Simulation summary

Task: estimate the LAK on r²SCAN geometries result for an O atom (bonded to 2 In, 1 Ga and 1 Zn; 2.93 Å from the defect) at an O vacancy holding one H (charge -1; as H on metal; the missing O was bonded to 2 In and 1 Zn; nearest metals In at 1.4 Å, In at 2.4 Å, Zn at 2.6 Å, Ga at 3.1 Å and In at 3.7 Å) in low-density amorphous InGaZnO₄ (4.75 g/cm³) (remark: such values missed their lab check; a learned potential made the glass; metals trap two of the electrons, and in HSE06 such forms are almost never as stable as charge +1).
Answer: ¹⁷O quadrupole coupling C_Q (eQV_zz/h) 2.88 MHz